Crystal; Symmetry; System; Theory; Remark; Result
ordered Ga0.75Al0.25P; P-43m; Ti incorporated on the Al sublattice, chemically ordered alloy; DD-RSH-CAM; this method missed its lab check on levels; emission FWHM at 300 K for hole capture in charge state -1 0.21 eV
ordered ZnSe0.25S0.75; P-43m; Sc incorporated on the Zn sublattice, chemically ordered alloy; DD-RSH-CAM; "a lower state may be missing; a charge may not be stable; this method missed its lab check on levels"; emission FWHM at 300 K for hole capture in charge state 0 0.34 eV
rhombohedral BTO; R3m; Y incorporated on the Ba sublattice; HSE06; "not converged with the cell's size; this method missed its lab check on levels"; emission FWHM at 300 K for hole capture in charge state 0 0.69 eV
cubic lanthana; -; Ru in an interstitial position; HSE06; "a lower state may be missing; this method missed its lab check on levels"; spectral width of the emission at T = 300 K (e⁻ capture, initial q = +3) 0.60 eV
GaAl3P4; P-43m; Na on Ga's site, an ordered alloy; HSE06; -; spectral width of the emission at T = 300 K (e⁻ capture, initial q = -1) 0.33 eV
zinc-blende ZnS; -; Ge incorporated on the Zn sublattice; DD-RSH-CAM; a charge may not be stable; emission FWHM at 300 K for hole capture in charge state +1 0.52 eV
Al4Sb3As; P-43m; interstitial Ta, an ordered alloy; HSE06; "a lower state may be missing; this method missed its lab check on levels"; emission FWHM at 300 K for hole capture in charge state +1 0.20 eV
zinc-blende aluminum phosphide; -; Cu incorporated on the Al sublattice; HSE06; this method missed its lab check on levels; spectral width of the emission at T = 300 K (e⁻ capture, initial q = -1) 0.24 eV
zinc-blende cadmium telluride; -; Sb incorporated on the Te sublattice; HSE06; not checked against measurements; spectral width of the emission at T = 300 K (e⁻ capture, initial q = 0) 0.28 eV
tetragonal PTO; P4mm; Er incorporated on the Pb sublattice; HSE06; this method missed its lab check on levels; emission FWHM at 300 K for hole capture in charge state 0 0.64 eV
rutile germania; -; Rh incorporated on the Ge sublattice; HSE06; -; emission FWHM at 300 K for hole capture in charge state -1 0.61 eV